compound; space group; method; remark; magnetic moment [μB per atom]
K4LiSn2N3; P1, No. 1; r2SCAN; -; 0.0
NaMnNbO3; P3m1, No. 156; r2SCAN+U; -; 0.0
Cu2Ta2Se5; P2_1, No. 4; r2SCAN+rVV10; -; 0.0
BiRhRuO6; Cc, No. 9; r2SCAN+rVV10; -; 0.0
BaSrIn2Se5; Pbca, No. 61; r2SCAN; -; 0.0
Ba2Sc2Se5; C2/m, No. 12; r2SCAN; -; 0.0
Zn2SnAs2Po; P3m1; r2SCAN+rVV10; -; 0.0
AlTiS3; P-3m1, No. 164; r2SCAN+rVV10; the magnetic order is undecided; 0.0